Calculated properties

With r²SCAN ΔSCF on r²SCAN+rVV10 geometries, we obtain for a surface Ru atom (bonded to H and 9 Ru; 1.2 Å below the adsorbate-free surface's top heavy atom) beside intact adsorbed SiH2(NHtBu)2 on Ru(0001), with a quarter layer of O in hcp hollows (2×2) (coverage 0.57 per nm²) (remark: its lab check passed, but had no case like this; at best metastable, as a reacted form is lower) a BE(Ru 3d5/2) relative to the Fermi edge with single-line experimental calibration of 279.59 eV, a ΔBE(Ru 3d5/2) vs. the substrate peak of -0.40 eV, a ΔBE_initial(Ru 3d5/2) vs. substrate peak of -0.41 eV and a final-state component of the Ru 3d5/2 CLS (referenced to the substrate line) of 0.01 eV.